Simulation summary

crystal & space group & method & remark & mixing enthalpy with respect to Fm$\bar{3}$m SnSe and Fm$\bar{3}$m CaSe [meV/atom] \\
\hline
CaSnSe$_{2}$ & P4/mmm & r2SCANh & doubtful & 2.575 \\